Task: estimate the GGA-PBEsol result for YbCo$_{2}$ (space group Fd$\bar{3}$m, cubic) (biaxially strained by +3% in the (001) plane) (remark: doubtful; without LO-TO splitting).
Answer: highest optical phonon frequency at Γ 260 cm-1

Q: What does GGA-PBEsol give for In2NP (space group P3m1)?
A: The atomic volume is 20.1 Å^3/atom.

Q: What does r2SCAN+D3(BJ) give for HgAsP (space group P3m1, trigonal)?
A: The lattice constant a is 3.411 Å, the length of lattice vector c is 7.437 Å, the theoretical density is 6.792 g/cm^3, the mean nearest-neighbour distance is 2.711 Å and the average distance from As to its 3 nearest neighbors is 2.362 Å.

Task: estimate the r²SCAN result for FePd$_{2}$Cu (space group P4/mmm, tetragonal) ([001] axis strained uniaxially by +0.75%).
Answer: N(E) within ~0.2 eV of E$_{F}$ 0.567 states/eV per atom, Fermi velocity averaged over the Fermi surface 5.135 10⁵ m/s, spin polarization near E$_{F}$ -55.22 % and largest on-site spin moment 3.358 Bohr magnetons

Task: estimate the HSE result for CsCl-type cobalt monosilicide (space group Pm$\bar{3}$m, cubic) (biaxially strained by -1.5% in the (001) plane).
Answer: calculated band-gap energy 0.00 eV

Task: estimate the r²SCAN result for RePt$_{3}$ (space group I4/mmm, tetragonal).
Answer: theoretical density 21.43 g/cm^3, mean nearest-neighbour distance 2.743 Å, lattice constant a 3.879 Å, length of lattice vector c 7.946 Å and average Re-site bond length (12 nearest neighbors) 2.765 Å

Q: What does WC give for Mg$_{4}$ZnCdSe$_{6}$ (space group C2/m, monoclinic)?
A: The formation energy from the elements is -1.04 eV/atom.

Task: estimate the HSE result for Ni4SnSiO8 (space group F-43m) (at 8 GPa).
Answer: atomic volume 9.9 Å^3/atom